Calculated properties

Within r²SCAN, Cd substituting for Zn (4-fold site) in Ba3Zn4Si4 (C2/m) (1 in 12) is found to have a unit-cell edge length a of 6.507 Å, a cell parameter along the b axis of 25.15 Å, a lattice constant c of 4.388 Å, an average nearest-neighbor distance at the 4-coordinate dopant site of 2.753 Å and a relative change in volume per atom of 1.106 %.
Within r²SCAN, the Nb$_{V}$ defect (site 2 of 4) in V$_4$Ta$_3$HfC$_8$ (Pm) (sublattice concentration 1/8) is found to have a unit-cell edge length a of 5.365 Å, a cell parameter along the b axis of 3.092 Å, a lattice constant c of 10.18 Å, an average nearest-neighbor distance at the 6-coordinate dopant site of 2.199 Å and a relative change in volume per atom of 1.494 %.
Al$_3$PtRu$_4$Ti$_2$ (R3m) was studied in r²SCAN, where its unit-cell edge length a equals 4.281 Å and its lattice constant c equals 26.18 Å.
Within HSE06, ordered Cd$_{0.8}$Zn$_{0.2}$S (Imm2) is found to have a unit-cell edge length a of 4.083 Å, a cell parameter along the b axis of 20.53 Å, a lattice constant c of 5.804 Å, a ρ$_{calc}$ of 4.611 g/cm^3, a mean nearest-neighbour (NN) spacing of 2.470 Å and a shortest interatomic distance of 2.356 Å.
TaCo (P63/mmc) was studied in r²SCAN, where its unit-cell edge length a equals 4.981 Å, its lattice constant c equals 7.731 Å, its ρ$_{calc}$ equals 14.39 g/cm^3, its mean nearest-neighbour (NN) spacing equals 2.502 Å and its shortest interatomic distance equals 2.328 Å.
The Au$_{Cu}$ defect in SnZnCu$_2$Se$_4$ (I-42m) (sublattice concentration 1/8) was studied in r²SCAN, where its unit-cell edge length a equals 5.718 Å, its lattice constant c equals 11.48 Å, its average nearest-neighbor distance at the 4-coordinate dopant site equals 2.577 Å and its relative change in volume per atom equals 1.500 %.
Within r²SCAN, Ru$_4$Zr$_3$Mg (C2/m) is found to have a unit-cell edge length a of 7.915 Å, a cell parameter along the b axis of 4.574 Å, a lattice constant c of 7.826 Å, a ρ$_{calc}$ of 8.747 g/cm^3, a mean nearest-neighbour (NN) spacing of 2.734 Å and an avg. distance from Ru to its 8 NNs of 2.789 Å.
CoIrHfSc (F-43m) was studied in r²SCAN, where its unit-cell edge length a equals 6.416 Å, its ρ$_{calc}$ equals 11.93 g/cm^3, its mean nearest-neighbour (NN) spacing equals 2.778 Å and its shortest interatomic distance equals 2.778 Å.
MgC$_2$ (C2/m) was studied in HSE06, where its unit-cell edge length a equals 6.577 Å, its cell parameter along the b axis equals 3.432 Å, its lattice constant c equals 6.655 Å, its ρ$_{calc}$ equals 2.218 g/cm^3, its mean nearest-neighbour (NN) spacing equals 1.566 Å and its avg. distance from Mg to its 9 NNs equals 2.473 Å. In experiments on MgC2 (P42/mnm), the density is 2.073 g/cm³ (X-ray).
The Cd$_{Rh}$ defect (site 1 of 2) in RhNb (Pmma) (sublattice concentration 1/12) was studied in r²SCAN, where its unit-cell edge length a equals 13.74 Å, its cell parameter along the b axis equals 2.844 Å, its lattice constant c equals 4.863 Å, its average nearest-neighbor distance at the 12-coordinate dopant site equals 2.852 Å and its relative change in volume per atom equals 1.246 %.
Cu3In (I4/mmm) was studied in r²SCAN, where its unit-cell edge length a equals 3.884 Å, its lattice constant c equals 7.327 Å, its ρ$_{calc}$ equals 9.178 g/cm^3, its mean nearest-neighbour (NN) spacing equals 2.670 Å and its shortest interatomic distance equals 2.670 Å.
Br substituting for Se (site 2 of 5) in Cd8S3Se5 (P3m1) (1 in 15) was studied in r²SCAN, where its unit-cell edge length a equals 4.287 Å, its lattice constant c equals 28.02 Å, its average nearest-neighbor distance at the 4-coordinate dopant site equals 2.901 Å and its relative change in volume per atom equals 1.272 %.